First-principles data

Sr2Pd3Ag4 (Fmmm)
functional: r2SCAN
nearest neighbours (Pd–Pd): 2.73 Å
nearest neighbours (Ag–Ag): 2.78 Å
nearest neighbours (Sr–Ag): 3.23 Å

C₂₀H₄₄N₄NiO₄P₂S₄ (P-1)
functional: r2SCAN+rVV10
nearest neighbours (N–Ni): 1.90 Å
nearest neighbours (P–S): 1.94 Å

SrAg3Si (P4/nmm)
functional: r2SCAN
nearest neighbours (Ag–Si): 2.51 Å
nearest neighbours (Sr–Ag): 3.28 Å

Sm4Pd10In21 (C2/m)
functional: r2SCAN
nearest neighbours (Pd–In): 2.66 Å
nearest neighbours (Sm–In): 3.18 Å